With r2SCAN+D3(BJ)-ATM, we obtain for W7MoN8 [Imm2] (remark: doubtful: it includes the strain energy of another functional's geometry) a ΔEf of -0.34 eV atom⁻¹.